Computed values

Formula	Space group	Case	Method	Surface energy [J/m2]
ZnCl2	Pna21	(100) surface, 9.6 Å film	GGA-PBEsol	0.29
C54 TiSi2	Fddd	(001) surface, 8.5 Å film	GGA-PBEsol	2.14
Au2Cu	P-3m1	(0001) surface, 20.1 Å film	DFT-LDA	0.93
Ba2PCl	R-3m	(11-20) face, 9.2-Å-thick slab	MACE-MPA-0 (machine-learned potential)	0.57